1. CsH(10-10) surface [P6₃/mmc], 7.4 Å film: PBEsol ionization potential (IP) 2.13 eV
2. Hf₃ZrO₈ [I-42m], substitutional Sc impurity at the Zr site, 1 in 5: SevenNet-l3i5 (machine-learned potential) substitution energy E_sub 1.58 eV
3. Li₂MnTeO₆ [R3], substitutional Nb impurity at the Te site, 1 in 4: HSE06 (remark: doubtful: the run may have ended in a false, metastable or unconverged electronic or spin state) computed width of the largest electronic gap close to EF 2.179 eV, computed E_LUMO − E_HOMO 0.000 eV
4. In₂Ga₂PAs₃ [P-4m2], substitutional Be impurity at the Ga site, 1 in 8: PBEsol substitution energy E_sub 0.70 eV
5. La2PTe [R3m], (11-20) surface, 4.2 Å film: r²SCAN mean nearest-neighbor separation 2.855 Å, slab thickness between the outermost nuclei 2.988 Å, shortest nearest-neighbor distance 2.737 Å
6. CsClF6 [R-3]: r²SCAN-L (remark: doubtful) directionally averaged hole effective mass (harmonic mean) 4.899 m_e
7. SbTeSe(100) surface [C2/m], 12.5 Å film: HSE06 (remark: doubtful: it includes the strain energy of another functional's geometry) surface formation energy 0.29 J m-2
8. CaAu6Ge2 [P4/mmm], neutral Au vacancy (12-fold site), 36-atom cell: PBEsol density of electronic states g(E) within roughly 0.4 eV on either side of the Fermi level 0.312 states/eV per atom
9. Ag₂Mo₂O₇ [P-1], substitutional Mn impurity at the Ag site (5-fold site), 1 in 8: r²SCAN (remark: doubtful: the moment doesn't fit the electron count, so bands are partly filled on this k-mesh) M_tot per cell 4.667 μ_B, largest local spin magnetic moment μ_spin 4.185 μ_B
10. LiAlO2 [I41/amd], Zn substituting for Al, 1 in 10: SevenNet-0 (machine-learned potential) substitution energy E_sub 5.18 eV
11. Ti3Au4 [I4/mmm], (100) surface, 8.4 Å film: r²SCAN surface formation energy 1.89 J m-2
12. LaZrTaN3 [P21/m], neutral La vacancy, 24-atom cell: vdW-DF-cx density of electronic states g(E) within roughly 0.4 eV on either side of the Fermi level 0.354 states/eV per atom
13. MoFe₄ [P-1]: PBEsol+DMFT largest paramagnetic-state d-shell local moment at long times 1.687 μ_B, instantaneous d-shell moment (maximum over sites) 2.304 μ_B
14. CdInPS [R3m], Au substituting for Cd, 1 in 7: r²SCAN lattice parameter a 4.148 Å, unit-cell edge length c 20.45 Å, atomic volume change ΔΩ/Ω0 -0.887 %
15. Mg₂Cd₃S₃Te₂(11-20) surface [R3m], 4.3 Å film: WC computed energy band gap 2.72 eV
16. LiScIrSb(110) surface [F-43m], 6.8 Å film: r²SCAN+D3(BJ)-ATM computed energy band gap 0.00 eV
17. La₄Si₂Sb [I-42d], substitutional Ni impurity at the Si site, 1 in 8: r²SCAN density of electronic states g(E) within roughly 0.4 eV on either side of the Fermi level 0.657 states/eV per atom
18. In5Ga3P4As4 [R3m], Si substituting for P (site 3 of 4), 1 in 12: r²SCAN substitution energy E_sub 1.93 eV
19. Mo2Rh12SnGe [I4/mmm]: PET-MAD-S 1.6 (machine-learned potential) compression modulus 226 GPa
20. Sc₅Ga₂Si [Fmmm]: rev-vdW-DF2 density of electronic states g(E) within roughly 0.4 eV on either side of the Fermi level 1.152 states/eV per atom
21. Zr2Si2TeSe [P4mm]: HSE06 formation enthalpy -1.06 eV/atom
22. SrNiTeO6 [P312], (11-20) surface, 5.0 Å film: SCAN+rVV10 (remark: doubtful: it includes the strain energy of another functional's geometry) surface formation energy 1.27 J m-2
23. Zr₂Ti₂Cr₃N₇ [R3m]: PBEsol+DMFT largest paramagnetic-state d-shell local moment at long times 2.585 μ_B, instantaneous d-shell moment (maximum over sites) 2.889 μ_B
24. GeS₂ [I-42d], substitutional Zn impurity at the Ge site, 1 in 10: PBEsol (remark: doubtful: the moment doesn't fit the electron count, so bands are partly filled on this k-mesh) M_tot per cell 1.4 μ_B, largest local spin magnetic moment μ_spin 0.148 μ_B